Calculated properties

Crystal, Space group, Method, Result
orthorhombic Ag₂Y₃, No. 65, PET-OMAD-S (machine-learned potential), "modulus of rigidity (Hill average) 21.18 GPa; E_VRH 56.70 GPa; Poisson's ratio (Hill) 0.339; longitudinal wave velocity of the polycrystalline aggregate 3.710 km/s; speed of sound (shear waves, polycrystal) 1.833 km/s; Debye temperature (elastic) 208.4 K"
orthorhombic ZnBeS₂, No. 26, PET-MAD-S 1.6 (machine-learned potential), "modulus of rigidity (Hill average) 46.82 GPa; E_VRH 118.5 GPa; Poisson's ratio (Hill) 0.265; longitudinal wave velocity of the polycrystalline aggregate 6.565 km/s; speed of sound (shear waves, polycrystal) 3.712 km/s; Debye temperature (elastic) 478.8 K"
orthorhombic SnMg₄Te₅, No. 71, DFT-PBEsol, "modulus of rigidity (Hill average) 29.31 GPa; E_VRH 73.33 GPa; Poisson's ratio (Hill) 0.251; longitudinal wave velocity of the polycrystalline aggregate 4.094 km/s; speed of sound (shear waves, polycrystal) 2.360 km/s; Debye temperature (elastic) 260.2 K"
Tl3NbO4, Imm2, MACE-MPA-0 (machine-learned potential), "modulus of rigidity (Hill average) 6.48 GPa; E_VRH 17.73 GPa; Poisson's ratio (Hill) 0.368; longitudinal wave velocity of the polycrystalline aggregate 2.161 km/s; speed of sound (shear waves, polycrystal) 0.988 km/s; Debye temperature (elastic) 114.8 K"
monoclinic CdNaClBr₂, No. 11, MACE-MPA-0 (machine-learned potential), "modulus of rigidity (Hill average) 6.05 GPa; E_VRH 15.85 GPa; Poisson's ratio (Hill) 0.309; longitudinal wave velocity of the polycrystalline aggregate 2.435 km/s; speed of sound (shear waves, polycrystal) 1.279 km/s; Debye temperature (elastic) 137.5 K"
Sc5Al2N7, R-3m, PET-OMAD-S (machine-learned potential), modulus of rigidity (Hill average) 151.0 GPa; E_VRH 368.3 GPa; single-crystal elastic constant C11 437.9 GPa; single-crystal elastic constant C12 117.2 GPa; single-crystal elastic constant C13 102.4 GPa; single-crystal elastic constant C33 450.1 GPa
monoclinic CdSbP, No. 5, PET-MAD-S 1.6 (machine-learned potential), "modulus of rigidity (Hill average) 19.91 GPa; E_VRH 50.62 GPa; Poisson's ratio (Hill) 0.271; longitudinal wave velocity of the polycrystalline aggregate 3.420 km/s; speed of sound (shear waves, polycrystal) 1.916 km/s; Debye temperature (elastic) 211.5 K"
rhombohedral WCu₂MgO₆, No. 146, DFT-PBEsol, modulus of rigidity (Hill average) 52.42 GPa; E_VRH 140.6 GPa; single-crystal elastic constant C11 228.4 GPa; single-crystal elastic constant C12 129.8 GPa; single-crystal elastic constant C13 97.94 GPa; single-crystal elastic constant C33 225.3 GPa